Calculated properties

1. hcp Ru (space group P63/mmc), vacancy-mediated W diffusion on the Ru sublattice, path: the lowest for long-range travel: GGA-PBEsol (remark: a rival form or path lies close; this method missed its lab check) lowest principal value of the migration dipole tensor, P_saddle − ⟨P_ground⟩ with the ground state averaged over its orientations (positive when it dilates the lattice) 0.7 eV, ΔP2 (ΔP1 ≤ ΔP2 ≤ ΔP3), principal values of the saddle-point elastic dipole minus the orientation-averaged ground-state dipole, positive = expansive 6.7 eV, maximum eigenvalue of the elastic dipole difference P_saddle − ⟨Pgs⟩, with ⟨ ⟩ the average over orientations (positive = expansive) 10.6 eV
2. HfZrO4 (space group Pc), B migration by the interstitial mechanism, an ordered alloy, path: the lowest for long-range travel along one line, charge +3: GGA-PBEsol (remark: a rival form or path lies close; not checked against measurements) lowest principal value of the migration dipole tensor, P_saddle − ⟨P_ground⟩ with the ground state averaged over its orientations (positive when it dilates the lattice) -7.5 eV, ΔP2 (ΔP1 ≤ ΔP2 ≤ ΔP3), principal values of the saddle-point elastic dipole minus the orientation-averaged ground-state dipole, positive = expansive -0.8 eV, maximum eigenvalue of the elastic dipole difference P_saddle − ⟨Pgs⟩, with ⟨ ⟩ the average over orientations (positive = expansive) 6.0 eV